Calculated properties

When a Ga4GeSb2Se(102) slab (I-4) is calculated with r2SCAN, the surface energy is 0.6 J/m2.